{"formula": "antipolar orthorhombic (Pbca) HfO2 co-doped with 3.12 cat.% Al and 3.12 cat.% Ta", "case": "no applied stress, one SQS realization with cell contents Hf30AlTaO64", "xc": "DFT (LDA)", "remark": "not checked against measurements", "pseudocubic lattice parameter, shortest axis [Å]": 4.937, "median of the three pseudocubic lattice parameters [Å]": 4.989, "maximum pseudocubic lattice parameter [Å]": 5.159}
{"formula": "O-deficient t-Hf0.5Zr0.5O2 (P42/nmc) with 3.12% of O sites vacant and uncompensated", "case": "εxx = εyy = 0% referred to the polar phase's (001) plane, this phase's own lowest-energy orientation, one SQS realization, Hf16Zr16O62", "xc": "DFT-PBEsol", "remark": "not checked against measurements", "pseudocubic lattice parameter, shortest axis [Å]": 5.036, "median of the three pseudocubic lattice parameters [Å]": 5.045, "maximum pseudocubic lattice parameter [Å]": 5.238}
{"formula": "vacancy-compensated Sc-doped Hf0.5Zr0.5O2 (monoclinic, P21/c) with 12.5% Sc on cation sites and 3.12% vacancies on O sites", "case": "εxx = εyy = +2% referred to the polar phase's (001) plane, this phase's own lowest-energy orientation, one SQS realization, Hf14Zr14Sc4O62", "xc": "r2SCAN+rVV10", "remark": "not checked against measurements", "pseudocubic lattice parameter, shortest axis [Å]": 5.144, "median of the three pseudocubic lattice parameters [Å]": 5.145, "maximum pseudocubic lattice parameter [Å]": 5.320}
{"formula": "Si:HfO2 in the antipolar Pbca phase, 6.25 cation% Si", "case": "εxx = εyy = -1% referred to the polar phase's (111) plane, this phase's own lowest-energy orientation, one SQS realization, Hf30Si2O64", "xc": "DFT (LDA)", "remark": "not checked against measurements", "pseudocubic lattice parameter, shortest axis [Å]": 4.920, "median of the three pseudocubic lattice parameters [Å]": 4.976, "maximum pseudocubic lattice parameter [Å]": 5.134}
{"formula": "monoclinic (P21/c) ZrO2 with Sr on 6.25% of the cation sites and compensating vacancies on 3.12% of the O sites", "case": "clamped to the polar phase's (001) plane at 0% biaxial strain, in its own lowest orientation, one quasi-random Zr30Sr2O62 cell", "xc": "DFT (LDA)", "remark": "not checked against measurements", "pseudocubic lattice parameter, shortest axis [Å]": 5.022, "median of the three pseudocubic lattice parameters [Å]": 5.233, "maximum pseudocubic lattice parameter [Å]": 5.266}
{"formula": "La,Si-codoped t-Hf0.5Zr0.5O2 (P42/nmc) with 6.25% La and 3.12% Si on the cation sublattice and 1.56% of O sites vacant for charge compensation", "case": "no applied stress, one SQS realization with cell contents Zr15Hf14La2SiO63", "xc": "DFT-r2SCAN", "remark": "not checked against measurements", "pseudocubic lattice parameter, shortest axis [Å]": 5.119, "median of the three pseudocubic lattice parameters [Å]": 5.120, "maximum pseudocubic lattice parameter [Å]": 5.206}
{"formula": "tetragonal (P42/nmc) HfO2 with C on 3.12% of the cation sites", "case": "stress-free, one quasi-random Hf31CO64 cell", "xc": "DFT-PBEsol", "remark": "not checked against measurements; the tetragonal cell is distorted, and is tetragonal only on average", "pseudocubic lattice parameter, shortest axis [Å]": 5.045, "median of the three pseudocubic lattice parameters [Å]": 5.078, "maximum pseudocubic lattice parameter [Å]": 5.184}
{"formula": "monoclinic (P21/c) HfO2 with Ti on 6.25% of the cation sites", "case": "clamped to the polar phase's (001) plane at -2% biaxial strain, in its own lowest orientation, one quasi-random Hf30Ti2O64 cell", "xc": "DFT (LDA)", "remark": "not checked against measurements", "pseudocubic lattice parameter, shortest axis [Å]": 4.859, "median of the three pseudocubic lattice parameters [Å]": 5.067, "maximum pseudocubic lattice parameter [Å]": 5.276}
{"formula": "HfO2 + 18.8 at.% Er (cation basis), orthorhombic Pbca, antipolar, with 4.69% of O sites empty to balance the dopant charge", "case": "no applied stress, one SQS realization with cell contents Hf26Er6O61", "xc": "DFT-PBEsol", "remark": "not checked against measurements; a more distorted form of the stress-free antipolar phase is lower", "pseudocubic lattice parameter, shortest axis [Å]": 5.062, "median of the three pseudocubic lattice parameters [Å]": 5.113, "maximum pseudocubic lattice parameter [Å]": 5.233}
{"formula": "polar orthorhombic (Pca21) HfO2 with Sr on 3.12% of the cation sites and compensating vacancies on 1.56% of the O sites", "case": "εxx = εyy = -2% referred to the polar phase's (111) plane, this phase's own lowest-energy orientation, one SQS realization, Hf31SrO63", "xc": "DFT-r2SCAN", "remark": "not checked against measurements", "pseudocubic lattice parameter, shortest axis [Å]": 5.000, "median of the three pseudocubic lattice parameters [Å]": 5.050, "maximum pseudocubic lattice parameter [Å]": 5.213}
{"formula": "polar orthorhombic (Pca21) ZrO2 with Mg on 3.12% of the cation sites and compensating vacancies on 1.56% of the O sites", "case": "εxx = εyy = -1% referred to the polar phase's (111) plane, this phase's own lowest-energy orientation, one SQS realization, Zr31MgO63", "xc": "DFT-PBEsol", "remark": "not checked against measurements", "pseudocubic lattice parameter, shortest axis [Å]": 5.038, "median of the three pseudocubic lattice parameters [Å]": 5.064, "maximum pseudocubic lattice parameter [Å]": 5.227}
{"formula": "Ce-doped tetragonal Hf0.5Zr0.5O2 (P42/nmc) with 6.25% of the cation sites substituted", "case": "εxx = εyy = -1% referred to the polar phase's (001) plane, this phase's own lowest-energy orientation, one SQS realization, Hf15Zr15Ce2O64", "xc": "DFT-PBEsol", "remark": "not checked against measurements", "pseudocubic lattice parameter, shortest axis [Å]": 5.011, "median of the three pseudocubic lattice parameters [Å]": 5.098, "maximum pseudocubic lattice parameter [Å]": 5.208}
{"formula": "polar orthorhombic (Pca21) ZrO2 with Y on 6.25% of the cation sites and compensating vacancies on 1.56% of the O sites", "case": "clamped to the polar phase's (111) plane at +1% biaxial strain, in its own lowest orientation, one quasi-random Zr30Y2O63 cell", "xc": "DFT (LDA)", "remark": "not checked against measurements", "pseudocubic lattice parameter, shortest axis [Å]": 5.052, "median of the three pseudocubic lattice parameters [Å]": 5.079, "maximum pseudocubic lattice parameter [Å]": 5.236}
{"formula": "tetragonal (P42/nmc) ZrO2", "case": "clamped to the polar phase's (101) plane at 0% biaxial strain, in its own lowest orientation", "xc": "DFT-PBEsol", "remark": "not checked against measurements", "pseudocubic lattice parameter, shortest axis [Å]": 5.051, "median of the three pseudocubic lattice parameters [Å]": 5.077, "maximum pseudocubic lattice parameter [Å]": 5.189}
{"formula": "Hf0.5Zr0.5O2 + 6.25 at.% La (cation basis), orthorhombic Pbca, antipolar, with 1.56% of O sites empty to balance the dopant charge", "case": "εxx = εyy = 0% referred to the polar phase's (001) plane, this phase's own lowest-energy orientation, one SQS realization, Hf15Zr15La2O63", "xc": "DFT (LDA)", "remark": "not checked against measurements", "pseudocubic lattice parameter, shortest axis [Å]": 5.022, "median of the three pseudocubic lattice parameters [Å]": 5.048, "maximum pseudocubic lattice parameter [Å]": 5.225}
{"formula": "tetragonal (P42/nmc) HfO2 with Y on 6.25% of the cation sites and compensating vacancies on 1.56% of the O sites", "case": "clamped to the polar phase's (001) plane at 0% biaxial strain, in its own lowest orientation, one quasi-random Hf30Y2O63 cell", "xc": "DFT-r2SCAN", "remark": "not checked against measurements; the tetragonal cell is distorted, and is tetragonal only on average", "pseudocubic lattice parameter, shortest axis [Å]": 5.046, "median of the three pseudocubic lattice parameters [Å]": 5.102, "maximum pseudocubic lattice parameter [Å]": 5.261}